1. SnHfCd2O6 in R3, rhombohedral: r²SCAN volume 12.6 Å³ per atom